Computed values

We ran PET-OMAD-S (machine-learned potential) on Si₂GeP₄ (space group P2₁/m, monoclinic) and found that its E_form is 0.12 eV atom⁻¹.
When Sn₃Ge₃N₈ (space group R3̄m, rhombohedral) is calculated with PBEsol0, the calculated largest spacing between adjacent energy levels near the Fermi level is 2.452 eV and the calculated gap between the highest occupied and lowest unoccupied levels is 2.452 eV.
We ran WC on the (100) surface of Pt₂GaSb (space group Pmn2₁, orthorhombic) (5.7 Å thick) and found that its density of states within about 0.2 eV of the Fermi energy is 0.560 states/eV per atom.
When the (112̄0) surface of rhombohedral antimony (space group R3̄m, rhombohedral) (13.1 Å thick) is calculated with MACE-MPA-0 (machine-learned potential), the surface formation energy is 0.37 J/m^2.
We ran GGA-PBE on Ga substituting for Sn in Mg6HgSn (space group P4/mmm) (1 in 4) and found that its density of states within about 0.4 eV of the Fermi energy is 0.399 states/eV per atom.
When Ac₂O₂BrCl (space group P4mm, tetragonal) is calculated with LDA, the mean atomic volume is 21.1 A^3/atom.
We ran SevenNet-l3i5 (machine-learned potential) on the (100) surface of zircon-type ZrSiO₄ (9.9 Å thick) and found that its surface formation energy is 0.83 J/m^2.
We ran GGA-PBE on the (110) surface of RbKBrI (space group P4/mmm, tetragonal) (10.6 Å thick) and found that its average nearest-neighbor distance ⟨d_NN⟩ is 3.499 Å, its slab thickness between the outermost nuclei is 7.247 Å and its closest atom–atom distance is 3.439 Å.
We ran GGA-PBEsol on the (112̄0) surface of KHgSb (space group P6₃/mmc, hexagonal) (9.6 Å thick) and found that its VBM depth below vacuum is 3.93 eV.
When P on the S site (PS) (next to 1 Cd and 3 Hg) in CdHgSTe (space group P3m1, trigonal) (1 out of 8) is calculated with revPBE+D3(BJ) (remark: doubtful), the net magnetic moment of the simulation cell (spin only) is 0.000 μ_B and the maximum atom-resolved spin moment is 0.000 μ_B.
When C on the N site (CN) (next to 3 Nb and 3 Ta) in TaNb₃N₄ (space group P6̄m2, hexagonal) (1 out of 16) is calculated with WC, the density of states within about 0.4 eV of the Fermi energy is 0.234 states/eV per atom.
We ran LDA on MoN (space group P31c) and found that its unit cell dimension a is 5.652 Å and its length of lattice vector c is 5.589 Å.